[DFT (r2SCAN)] Co3Si in Pm-3m, cubic: lattice constant a = 3.517 Å, density ρ = 7.820 g cm⁻³, mean nearest-neighbor separation = 2.487 Å, distance from cobalt to the closest atom in its first coordination shell = 2.487 Å, longest Co–neighbour distance in the first coordination sphere = 2.487 Å
[DFT-PBEsol] A7 antimony, -3% biaxial strain in the (10-10) plane: lowest q = 0 optical phonon frequency ν_opt (minus sign if imaginary) = 38.76 cm-1
[DFT-PBEsol] In3Al2P3As2 in Imm2, +2% biaxial strain in the (001) plane, other dimensions held: lowest q = 0 optical phonon frequency ν_opt (minus sign if imaginary) = 47.46 cm-1
[PET-MAD-S 1.6 (machine-learned potential)] Pb3Nb5 in Cmmm, orthorhombic (remark: without LO-TO splitting): highest-frequency Γ mode without LO–TO splitting = 227 cm-1
[DFT-PBEsol] GaAl3As4 in P-43m, -1.5% biaxial strain in the (001) plane (remark: without LO-TO splitting): highest-frequency Γ mode without LO–TO splitting = 382 cm-1
[HISS+SOC] Ni3La2Ge in P-6m2, hexagonal, +0.5% biaxial strain in the (0001) plane: calculated bandgap = 0.0 eV
[r2SCAN+rVV10] SnNi3N in Pm-3m, cubic: volume per atom = 11 A^3/atom
[DFT (LDA)] SnGe in I212121: DOS within ~0.2 eV of EF = 0.046 states/eV per atom